First-principles data

GaN, Fe_Ga-Mg_Ga complex, charge -1, spin 5/2, about Cs symmetry by DD-PBE0 on HSE06 geometries => total spin-up minus spin-down population of the Fe atoms 4.05 electrons, total spin-up minus spin-down population of the Ga atoms 0.12 electrons, total spin-up minus spin-down population of the Mg atoms 0.01 electrons, total spin-up minus spin-down population of the N atoms 0.82 electrons